| formula | case | method | remark | result |
|---|---|---|---|---|
| reaction Mo((CH3)3CN)(N(CH3)2)* → Mo(N(CH3)2)* + (CH3)3CN* on Mo/N-terminated β-Mo2N(001) | - | RPBE//rev-vdW-DF2 | the program warned about an electronic state; a much lower path may exist; an earlier saddle may be higher | E_TS − E_IS, with the adsorbed reactant as initial state 1.78 eV |
| reaction Hhfac* → hfac* + H* on Ir(211) | Hhfac: hexafluoroacetylacetone (enol), hfac: hexafluoroacetylacetonate | RPBE//rev-vdW-DF2 | - | E_TS − E_IS, with the adsorbed reactant as initial state 1.07 eV; E_TS relative to the gas-phase reactant 0.30 eV |
| reaction Mo(N(CH3)2)* → Mo(CH3NCH2)* + H* on Mo(110) | - | optB88-vdW//rev-vdW-DF2 | the same calculation in rev-vdW-DF2 missed its lab check | E_TS − E_IS, with the adsorbed reactant as initial state 0.80 eV |
| decomposition of adsorbed Ti(NH2)(HI)I to adsorbed Ti(NH2)I and adsorbed HI on N/Ti-terminated TiN(100) | - | rev-vdW-DF2 | this method missed its lab check; the top lies below the separated reactants or products | E_TS − E_IS, with the adsorbed reactant as initial state 0.12 eV |
| reaction AlBrCl3(a) → AlBrCl2(a) + Cl(a) on Al-terminated γ-TiAl(110) | - | optB88-vdW//rev-vdW-DF2 | the same calculation in rev-vdW-DF2 missed its lab check; DFT didn't follow the whole path | E_TS − E_IS, with the adsorbed reactant as initial state 0.91 eV |
| reaction Ta(cyclo[CCHCHCHCH])* → Ta* + cyclo[CCHCHCHCH]* on N-terminated ε-TaN(10-11) | - | optB88-vdW//rev-vdW-DF2 | the same calculation in rev-vdW-DF2 missed its lab check; a much lower path may exist | E_TS − E_IS, with the adsorbed reactant as initial state 2.40 eV |
| the reaction SiI(CH3)3* → Si(CH3)3* + I* on Cu(111) | - | rev-vdW-DF2 | this method missed its lab check | E_TS − E_IS, with the adsorbed reactant as initial state 0.70 eV; E_TS relative to the gas-phase reactant 0.03 eV |
| *CH3CH → *CH2CH + *H over Ru(10-11) | - | optB88-vdW//rev-vdW-DF2 | the same calculation in rev-vdW-DF2 missed its lab check | E_TS − E_IS, with the adsorbed reactant as initial state 0.43 eV |